Calculations on Zn4SO3 [Pm-3m] with GGA-PBEsol (remark: doubtful: the cell and its end members may not have kept one structure) yield an energy of mixing from ZnO and ZnS in the Fm-3m structure of 182.9 meV/atom.